Task: estimate the r²SCAN result for NaCr2O5 [C2/c].
Answer: formation energy -2.07 eV per atom